With DFT (PBEsol), we obtain for Y2PaRu2 [C2/c] an electron-phonon-coupling-weighted log-average phonon energy of 10.3 meV, a λ$_L$ (clean limit) of 160 nm, an intrinsic coherence length ξ$_0$ of 5 nm, a superconducting gap variation over the Fermi surface of 32 % and a product λ⟨ω²⟩ of EPC constant and mean square phonon frequency of 237 meV².
Calculations on V3BN [Cmcm] (spin-orbit: if heavy) with r2SCAN meta-GGA yield an electron-phonon-coupling-weighted log-average phonon energy of 35.8 meV, a London magnetic penetration depth of the defect-free crystal (r2SCAN plus any SOC correction) of 64 nm, a ξ$_0$ (clean limit, r2SCAN + any SOC correction) of 462 nm and an electron–phonon coupling constant times mean square phonon energy (r2SCAN, including any spin–orbit correction) of 742 meV².